{"formula": "Si-I", "case": "pair made of Te at a substitutional site and an interstitial O atom (Te_Si–O_i), q = +1, point group Cs", "xc": "r2SCAN meta-GGA", "mean O–Si distance over 2 neighbors of the defect O atom in a 64-site cell with one k-point [angstrom]": 1.615, "net integrated spin magnetization [μB]": 1}
{"formula": "4H-SiC", "case": "pair made of substitutional O on the C site and substitutional S on the C site (O_C–S_C), 4H polytype, +2 charge state, C1 symmetry", "xc": "r2SCAN meta-GGA", "average distance between the defect O atom and 2 neighboring Si atoms [angstrom]": 1.755, "net integrated spin magnetization [μB]": 0}
{"formula": "β-Si3N4", "case": "pair made of an interstitial O atom and an interstitial O atom (O_i–O_i), charge state -2, C1 symmetry", "xc": "RPBE at r2SCAN's lattice", "remark": "the defect has a further local mode, which wasn't calculated", "avg. O–Si separation (2 Si neighbours, O of the defect more distant from its closest Si) [angstrom]": 1.678, "minimum O-Si bond distance at the defect site [angstrom]": 1.622, "bond length r(N–N) in the defect center [angstrom]": 1.445}